Simulation summary

1. LaAgO2 (lanthanum silver oxide) [R-3m, No. 166]: r²SCAN density 5.95 g/cm³, energy above competing phases 23 meV/atom, cohesive energy 5.49 eV/atom
2. Cu2BeSnS4 [I-42m]: HSE06 with spin-orbit coupling where it matters, at 300 K density-of-states mass of the electrons in HSE06 0.26 mₑ
3. ZrTi2O6 (zirconium titanium oxide) [P1, No. 1]: r²SCAN bulk modulus 176 GPa
4. BaInAs (barium indium arsenide) [P4/nmm, No. 129]: Meep, on r2SCAN+rVV10 wire-grid extinction ratio at 193 nm 14.1 dB, wire-grid transmittance at 193 nm 27 %
5. Mn3Pt [P63/mmc], (10-12) surface: r²SCAN work function 3.93 eV
6. MgSnP2 (magnesium tin phosphide) [I-42d, No. 122]: derived from AMSET without the carriers' screening of phonons (r2SCAN's bands fitted to HSE06's, with spin-orbit coupling), and from the phonons' Boltzmann equation (r2SCAN) peak figure of merit with holes at 900 K for the lattice scaled from 300 K 0.382
7. HfRuGa intermetallic [P-62m, No. 189]: r²SCAN density 11.73 g/cm³, energy above competing phases 63 meV/atom, cohesive energy 5.80 eV/atom, states at Fermi level 0.68 per eV per atom
8. Ca4Bi2O9 (calcium bismuth oxide) [P-3c1, No. 165]: r²SCAN lattice thermal conductivity along a at 300 K by the Boltzmann equation in r2SCAN 6.07 W/(m K), lattice thermal conductivity along b at 300 K by the Boltzmann equation in r2SCAN 6.07 W/(m K), lattice thermal conductivity along c at 300 K by the Boltzmann equation in r2SCAN 5.23 W/(m K), free path beyond which half of the heat is carried at 300 K by the Boltzmann equation in r2SCAN 71.9 nm, mean lattice thermal conductivity with one isotope of each element at 300 K by the Boltzmann equation in r2SCAN 5.83 W/(m K), share of the heat-carrying phonons' scattering that is by four-phonon collisions at 300 K by the Boltzmann equation in r2SCAN 3.3 %
9. CsSn6Te8 (cesium tin telluride) [P-3, No. 147]: r2SCAN+rVV10, from the Fermi surface mean plasma frequency 1.76 eV
10. Hg2SiO4 [Pnma, No. 62], gap: HSE06, wavelength: 589, thickness: 500: r2SCAN with independent particles and HSE06's gap, at long wavelengths long-wave refractive index by independent particles 1.929, long-wave birefringence by independent particles 0.111 [expt.: Hg2SiO4 (phase not stated): refractive index = 1.95 (at 589 nm, greatest principal value)]
11. ilmenite-type ZnSnO3 [R-3]: HSE energy of formation -1.57 eV per atom
12. Cu2MgGeSe4(001) slab [I-42m, No. 121]: r²SCAN surface energy 0.33 J/m²
13. Er5Ni2Sb [I4/mcm], no spin: r²SCAN energy of formation -0.60 eV per atom
14. wurtzite-stannite copper zinc germanium sulfide: AMSET without the carriers' screening of phonons (r2SCAN's bands fitted to HSE06's, with spin-orbit coupling) share of polar phonons in the pure crystal's scattering of electrons at 600 K 92 %, ratio of the best axis's peak power factor with electrons at 600 K by AMSET to the worst axis's at that doping 1.7, peak power factor with electrons at 600 K by AMSET along the best axis 7.4 μW/(cm K²), conductivity with 10¹⁹ electrons per cm³ at 600 K by AMSET 130 S/cm, mobility with 10¹⁹ electrons per cm³ at 600 K by AMSET 81 cm²/(V s)
15. Pr2Dy3Si4 [P21/c]: r²SCAN volume 24.4 Å³ per atom
16. ThNbSi3 [P63/mmc]: linear response in r2SCAN electron-phonon coupling λ 0.25
17. Au4InSb3 (gold indium antimonide) [Cmmm, No. 65]: r2SCAN+rVV10, for the best-conducting or the mean polarisation energy of the lowest plasmon for the best-conducting or the mean polarisation 10.36 eV
18. SrMnAsF [P4/nmm]: HSE06 with independent particles, at long wavelengths long-wave birefringence by independent particles on HSE06's bands 0.238, long-wave refractive index by independent particles on HSE06's bands 2.52
19. ThIr2Ge2 (thorium iridium germanide) [P4/nmm, No. 129], (112) face: r²SCAN surface energy 1.40 J/m²
20. Na3NdBr6 (sodium neodymium bromide) [R-3, No. 148], gap: G0W0: the Bethe-Salpeter equation (on r2SCAN's bands) binding energy of the lowest singlet exciton by the Bethe-Salpeter equation 1.707 eV, height of the first bright exciton above the lowest singlet 173 meV, separation of the lowest singlet from the first that isn't dark 65 meV, total oscillator strength of the first bright exciton 0.36 per nm³, best-polarised oscillator strength of the first bright exciton 1.1 per nm³, height of the lowest singlet exciton above the lowest triplet 154.3 meV
21. Sc2(SO4)(SeO3)2 [P21/c], no spin: r2SCAN+rVV10 density 3.55 g/cm³, cohesive energy 5.14 eV/atom
22. pyrochlore yttrium pyrogermanate: HSE calculated least direct gap 5.31 eV
23. HgSnSe (mercury tin selenide) [Cmme, No. 67]: r2SCAN+rVV10 ratio of the second-greatest to the greatest of the three principal plasma energies 0.78, share of sunlight that a flat surface absorbs 47 %, transmittance of daylight through a film 200 nm thick 0.00 %, plasmonic quality −ε1/ε2 at 555 nm 0.00, reflectance at 555 nm 57 %, contrast of the reflectance between polarisations at 555 nm 21 points
24. BaAgP (barium silver phosphide) [P6_3/mmc, No. 194]: a thermal average over PBEsol's bands (fitted to HSE06's, with spin-orbit coupling) electrons' conductivity mass on HSE06's bands 0.520 mₑ
25. LuPd2Si (lutetium palladium silicide) [Pnma, No. 62], (111) face: r²SCAN surface energy 1.58 J/m²
26. Zn5Te4Se [Imm2, No. 44]: DD-RSH-CAM with spin-orbit coupling calculated excess of the least direct gap over the band gap by DD-RSH-CAM 0.00 eV
27. K3Tl3Bi2 [Cmcm], (101) surface: r²SCAN surface energy 0.20 J/m²
28. K3SbO4(021) slab [P2/c, No. 13]: r2SCAN+rVV10 surface energy 0.55 J/m²
29. B3 aluminum phosphide: Boltzmann equation in the hybrid HSE06 share of the lattice thermal conductivity that is tunnelling between modes at 300 K by the Boltzmann equation in HSE06 0.41 %, ratio of the best direction's lattice thermal conductivity to the worst's at 300 K by the Boltzmann equation in HSE06 1.00, lattice thermal conductivity in its worst direction at 300 K by the Boltzmann equation in HSE06 106.06 W/(m K), mean width of the phonons, as a share of their frequency, at 300 K by the Boltzmann equation in HSE06 0.29 %, mean lattice thermal conductivity at 300 K by the Boltzmann equation in HSE06 106.06 W/(m K), mean lattice thermal conductivity in HSE06 at 300 K in grains of 20 nm 14.1 W/(m K) [expt.: thermal conductivity = 90 W/(m K) (zincblende)]
30. GeSi3O8 [Immm, No. 71]: r2SCAN, at 300 K with vibrations volume at 300 K with vibrations by r2SCAN 8.25 Å³ per atom
31. Mg4Te3S [Pmm2, No. 25]: r2SCAN+rVV10 calculated Kane energy of the transition across the least direct gap 0.91 eV
32. Ga4As2O9 [Pbam, No. 55]: r²SCAN lattice thermal conductivity along a at 300 K by the Boltzmann equation in r2SCAN 4.28 W/(m K), lattice thermal conductivity along b at 300 K by the Boltzmann equation in r2SCAN 4.76 W/(m K), lattice thermal conductivity along c at 300 K by the Boltzmann equation in r2SCAN 6.11 W/(m K), free path beyond which half of the heat is carried at 300 K by the Boltzmann equation in r2SCAN 81.5 nm, mean lattice thermal conductivity with one isotope of each element at 300 K by the Boltzmann equation in r2SCAN 5.08 W/(m K), share of the heat-carrying phonons' scattering that is by four-phonon collisions at 300 K by the Boltzmann equation in r2SCAN 19.0 %